PBEsol on r2SCAN geometries gives one impact of a neutral 50 eV Ar atom on Si(100)-(2×1) surface with all dimers doubly occupied by Br (one per dimer atom) (normal incidence, aimed 0.1 Å from the highest Si atom, on a line passing 0.77 Å from an Br 2.1 Å above the top and 0.10 Å from an Si at the top, slab at 0 K) (remark: not checked against measurements; not converged with the k-mesh; one trajectory, not a mean) an energy of the relaxed post-impact slab and all outgoing species at rest, relative to the initial slab plus the isolated projectile of 12.00 eV.